DFT results

- Se (elemental selenium) [P3$_{1}$21]: PBE+D3(BJ) min. optical phonon freq. at Γ (imag. as negative) 125.2 1/cm